{"formula": "In₅AlN₄P₂", "sg": "P3m1", "case": "-2% uniaxial strain along [11-20]", "xc": "PET-OMat-S (machine-learned potential)", "average volume per atom [Å3/atom]": 18.0}